DFT results

| Crystal | Symmetry | Case | Functional | Remark | Result |
|---|---|---|---|---|---|
| bare Ta(110) surface | - | ordered monolayer of the phosphonic acid C18H39O3P (R-PO(OH)2 → RPO3H* + ½ H2, R = octadecyl) | r2SCAN+rVV10 on rev-vdW-DF2 geometries | this kind of calculation missed its lab check | grafting density σ with minimum energy per molecule (σ = 3.72, 4.35 or 5.21) 3.72 molecules/nm² |
| polar orthorhombic (Pca21) Hf₀.₅Zr₀.₅O₂ with Y on 12.5% of the cation sites and Nb on 12.5% of the cation sites | - | stress-free, one quasi-random Hf12Zr12Y4Nb4O64 cell | r2SCAN+rVV10 | - | effective coordination number (ECN) of Y 6.7; average bond length l_av of Y 2.257 Å; effective coordination number (ECN) of Hf 6.7; average bond length l_av of Hf 2.133 Å; effective coordination number (ECN) of Zr 6.7; average bond length l_av of Zr 2.145 Å |
| the reaction SiCl3F* → SiCl3* + F* on Ni-terminated δ-Ni2Si(100) (axes b < a < c) | - | - | harmonic transition-state theory on rev-vdW-DF2 | this method missed its lab check on barriers; only an estimate, as no saddle converged | log10 of the forward rate coefficient in s⁻¹ at 200 °C 2.5; log10 of the forward rate coefficient in s⁻¹ at 300 °C 4.3; log10 of the forward rate coefficient in s⁻¹ at 400 °C 5.6; base-10 logarithm of the per-site reverse rate constant in s⁻¹ at 300 °C and unit coverages 1.4; log10 of the reaction probability per gas-surface collision at 300 °C -5.1 |
| the gas-phase oxygen transfer Ru(tmm)(CO)2 + N2O → RuO(tmm)(CO)2 + N2 | - | tmm: trimethylenemethane | ωB97M-V//ωB97X-D3(BJ) | this method missed its lab check on activation energies | enthalpy of activation at 298 K (triplet pathway, from separated reactants) 173.9 kJ mol⁻¹ |
| amorphous In-Ga-Zn-O (In:Ga:Zn = 10:1:1) | - | In atom (bonded to 6 O at 2.13 to 2.43 Å), defect-free, quenched sample 2 | r²SCAN | such values missed their lab check, which had only other elements; a learned potential made the glass | C_Q(¹¹⁵In) 216 MHz; electric field gradient asymmetry parameter 0.14 |
| aqueous cleavage of the Si-H bond of Si(BH3⁻)(SiH3)(OH)-H (a cluster model of silicon with boron) by OH⁻ | - | 3 further explicit waters, etchant at 1 mol/L, associative path | ωB97M-V/C-PCM//B3LYP-D4 | this method missed its lab check; continuum solvation is poor at so high a charge | activation free energy at 25 °C (largest rise from the reactants or any earlier minimum) 74.6 kJ mol⁻¹; log10 of the pseudo-first-order Eyring rate constant per bond in s⁻¹ at 25 °C and 1 mol/L etchant -0.3 |
| clean Cu(111) surface | - | Cl atom (bonded to 3 Cu of the surface; one of 2 alike) of the adsorbed product of the step MoO2Cl* → MoO2* + Cl* (earlier: MoO2Cl2 dissociates at its bond to Cl), coverage 1.14 per nm² | r2SCAN+rVV10 | the product may have lower forms | closest Cl–Cu contact distance to the surface 2.31 Å; length of the longest bond from chlorine to surface copper 2.37 Å; height z (z = 0 at the top heavy atom of the adsorbate-free surface) 1.8 Å |
| α-quartz silica | No. 154 | zirconium-vacancy pair (Zr_Si–V_Si), charge 0 | r²SCAN | such values missed their lab check | initial-state O 1s core-level binding energy shift relative to the pristine crystal for an atom 3.8 Å from the defect center 0.33 eV; initial-state O 1s core-level binding energy shift relative to the pristine crystal for an atom 3.9 Å from the defect center 0.16 eV; initial-state Si 2p core-level binding energy shift relative to the pristine crystal for an atom 4.0 Å from the defect center -0.35 eV |